Calculated properties

DFT (r2SCAN) gives Mn2VAl in Fm-3m a strain at the best simple match to Ge(001) that keeps its symmetry of 6.3 %.
r2SCAN+U gives β-NaFeO2-type LiFeO2 a density of 3.56 g/cm³ and an energy above competing phases of 12 meV/atom. In the lab, LiFeO2 (cubic, Fm-3m) shows a density of 4.368 g/cm³ (single crystal).
DFT (r2SCAN) predicts that LaMnSiF in P4/nmm, No. 129 has a volume of 18.3 Å³/atom.
DFT (r2SCAN) predicts that SrCaF4 in I41/amd has a volume of 14.8 Å³/atom.